Simulation summary

[r2SCAN+rVV10] polar orthorhombic (Pca21) ZrO2 with Gd on 12.5% of the cation sites and compensating vacancies on 3.12% of the O sites, clamped to the polar phase's (111) plane at 0% biaxial strain, in its own lowest orientation, one quasi-random Zr28Gd4O62 cell: average QTAIM atomic charge of Gd = 2.21 e, average QTAIM atomic charge of Zr = 2.68 e, average QTAIM atomic charge of O = -1.35 e
[r2SCAN+rVV10] Gd:HfO₂ in the antipolar Pbca phase, 6.25 cation% Gd, with compensating V_O on 1.56% of O sites, polar-phase (111) in-plane lattice, ε∥ = +3%, this phase in its lowest-energy epitaxial orientation, single quasirandom Hf₃₀Gd₂O₆₃ supercell: average QTAIM atomic charge of Gd = 2.22 e, average QTAIM atomic charge of Hf = 2.73 e, average QTAIM atomic charge of O = -1.37 e